Simulation summary

| Formula | Symmetry | System | Theory | Work function Φ [eV] |
|---|---|---|---|---|
| Zr3TiMo2N6 (1 0 0) surface | C2/m | 15.5 Å film | HSE06 hybrid DFT | 3.93 |